Calculated properties

r²SCAN run on tetragonal YSc₄ (I4/m, tetragonal) finished: energy of formation = 0.08 eV per atom
vdW-DF2 run on tetragonal Hf₂VPt (P4/mmm, tetragonal), (110) facet, d_slab = 6.9 Å finished: theoretical band gap = 0.00 eV
r²SCAN run on tetragonal In₂GaAs₂Sb (I-4m2, tetragonal), (100) facet, d_slab = 8.6 Å finished: mean distance to the nearest neighbour = 2.582 Å, distance between the film's outermost nuclei = 7.185 Å, shortest distance between two atoms = 2.436 Å
vdW-DF2 run on orthorhombic ZrIBr₂ (Amm2, orthorhombic), neutral V_Br center (site 3 of 3), 32 atoms per supercell, pure elements as reference (remark: doubtful: it includes the strain energy of another functional's geometry) finished: defect formation energy = 3.47 eV
optB86b-vdW run on rhombohedral BaAuO₂ (R-3m, rhombohedral), (11-20) facet, d_slab = 10.4 Å finished: work function = 4.56 eV
HISS run on rhombohedral MnFe₂Ni₂ (R-3m, rhombohedral), (0001) facet, d_slab = 8.0 Å (remark: doubtful: the cells may be in different spin or electronic states, so their differences needn't come from the stated change) finished: density of states within about 0.2 eV of the Fermi level = 0.171 states/eV per atom, spin polarisation near the Fermi level = 47.70 %
r2SCAN+rVV10 run on hexagonal CoAl₃ (P6₃/mmc, hexagonal), (0001) facet, d_slab = 11.2 Å finished: work function = 3.71 eV
MACE-MPA-0 (machine-learned potential) run on orthorhombic BaGeAsP (I2₁2₁2₁, orthorhombic) finished: shear modulus (Hill average) = 13.36 GPa, Young's modulus (Hill average) = 36.37 GPa, highest zone-centre vibration of the computed cell = 336.4 cm⁻¹, energy of mixing from BaGeP2 and BaGeAs2 in the I-42d structure = 15.47 meV/atom, Poisson's ratio (Hill average) = 0.361, longitudinal speed of sound in a polycrystal = 3.622 km/s
PBEsol run on hexagonal Zr₄C₂SbS (P-6m2, hexagonal) (remark: without LO-TO splitting) finished: top optical phonon = 572 cm⁻¹
PBEsol+DMFT run on rhombohedral NbCo₂Ni (R-3m, rhombohedral), (0001) facet, d_slab = 6.2 Å finished: largest lasting moment of a d shell in the paramagnet = 0.495 μB, largest instantaneous moment of a d shell = 1.782 μB, mass enhancement of the quasiparticles = 1.806
r2SCAN+D3(BJ)-ATM run on ScBr3, Se substituting for Br in a sheet, 4.17% Se finished: ionization potential = 7.15 eV
BEEF-vdW run on monoclinic SrAgAuSnS₄ (C2, monoclinic) finished: mean electron mass = 0.43 electron masses
PBEsol run on monoclinic BaMnAs₂O₈ (C2/m, monoclinic), (100) facet, d_slab = 4.0 Å (remark: not the ground state; doubtful: the gap is so narrow that the bands may be crossed or inverted) finished: theoretical band gap = 0.06 eV
HSE06+D3 run on monoclinic Cu₂ZrS₃ (P2₁/m, monoclinic), atomically thin sheet, thickness 1 layer finished: cleavage energy = 0.32 J/m²
r²SCAN run on monoclinic Sc₄Sb₂PS (P2/m, monoclinic) finished: lattice constant a = 6.771 Å, lattice constant b = 3.910 Å, lattice constant c = 6.910 Å
PBEsol run on orthorhombic ordered Hf₁.₅Zr₁.₅In₄ (Amm2, orthorhombic) finished: energy of formation = -0.15 eV per atom
AM05 run on trigonal Ta₂TiSiC₄ (P3m1, trigonal), Bi_Ta center (site 1 of 2), substitution level 1/8 finished: density of states within about 0.4 eV of the Fermi level = 0.368 states/eV per atom
r2SCAN+rVV10 run on hexagonal HfRh₆Ge₃P (P-6m2, hexagonal), Sn_Ge center, substitution level 1/9 (remark: doubtful: it includes the strain energy of another functional's geometry) finished: substitution energy = 0.73 eV
PET-OMat-S (machine-learned potential) run on RuMn3S6 (R-3), neutral H interstitial, 30-atom cell, from the pure elements (remark: not the ground state) finished: defect formation energy = 0.55 eV
LDA run on tetragonal AgCuSb (I4/mmm, tetragonal), (100) facet, d_slab = 8.3 Å (remark: doubtful: it includes the strain energy of another functional's geometry) finished: surface energy = 1.11 J/m²
r²SCAN run on monoclinic Na₂TlInS₄ (P2/m, monoclinic), Zn_Tl center, substitution level 1/4 finished: lattice constant a = 6.717 Å, lattice constant b = 3.779 Å, lattice constant c = 7.042 Å, mean distance from the doped site to its 6 nearest neighbours = 2.587 Å, change in volume per atom = -1.940 %
r²SCAN run on triclinic MgHg₅SeTe₅ (P1, triclinic), neutral V_Hg center (site 1 of 5), 36 atoms per supercell finished: mean outward shift of the defect site's first shell of neighbours = -0.323 Å, largest shift of a host atom = 0.363 Å
r²SCAN run on Nb₂Co, (101)-oriented slab, thickness ≈ 10 Å finished: density of states within about 0.2 eV of the Fermi level = 1.048 states/eV per atom
PET-OMAD-S (machine-learned potential) run on WC-type ZrTe finished: shear modulus (Hill average) = 64.27 GPa, Young's modulus (Hill average) = 158.7 GPa, elastic constant C11 = 144.3 GPa, elastic constant C12 = 52.17 GPa, elastic constant C13 = 81.11 GPa, elastic constant C33 = 210.5 GPa
r2SCAN+rVV10 run on tetragonal Hf₄IrAs (P4/mcc, tetragonal), (101) facet, d_slab = 8.4 Å (remark: doubtful: the differences between the cells may be largely numerical noise or rounding) finished: work function = 3.87 eV
PBEsol run on tetragonal In₄GaAsSb₄ (I-4m2, tetragonal) finished: volume = 32.1 Å³ per atom
HSE06+D3 run on rhombohedral Ca₂SCl₂ (R-3m, rhombohedral) finished: theoretical band gap = 4.91 eV
LAK run on SnGeSi2O8 (P2), neutral Si vacancy (site 1 of 2), 24-atom cell, from the pure elements (remark: doubtful: it includes the strain energy of another functional's geometry) finished: defect formation energy = 14.16 eV
r2SCAN+D3(BJ) run on monoclinic ordered Ga₀.₅Al₀.₅P (C2/m, monoclinic), As_P center (next to 2 Al, 1 Ga and 1 P), substitution level 1/16 (remark: doubtful: it includes the strain energy of another functional's geometry) finished: substitution energy = 0.26 eV
LDA run on monoclinic Au₂Ag₃In₂ (C2/m, monoclinic), Cu_Ag center (next to 5 Ag, 4 Au and 3 In), substitution level 1/12 (remark: doubtful: it includes the strain energy of another functional's geometry) finished: substitution energy = 0.35 eV
r²SCAN run on tetragonal Ta₅W₄Pd (P4/mmm, tetragonal), neutral V_W center (8-fold site), 40 atoms per supercell finished: mean outward shift of the defect site's first shell of neighbours = -0.039 Å, largest shift of a host atom = 0.040 Å
HSE06 run on tetragonal TiRu₅Si₄ (P4/mmm, tetragonal), (101) facet, d_slab = 8.6 Å finished: theoretical band gap = 0.00 eV